Calculated properties

Crystal; Space group; Functional; Result
MnThN2; P4/mmm, No. 123; DFT (r2SCAN); "density 10.02 g/cm³; energy above competing phases -64 meV/atom; cohesive energy 6.11 eV/atom; states at Fermi level 0.07 per eV per atom"
Ca3MoO6; P21/c, No. 14; DFT (r2SCAN); "density 4.06 g/cm³; energy above competing phases 8 meV/atom; cohesive energy 5.83 eV/atom"